gas-phase dissociative ionization e⁻ + SnF4(OMe2) → SnF3(OMe2) + F⁺ + 2 e⁻
functional: ωB97M-V//ωB97X-D3(BJ)
remark: not checked against measurements
thermodynamic threshold energy at 0 K: 22.16 eV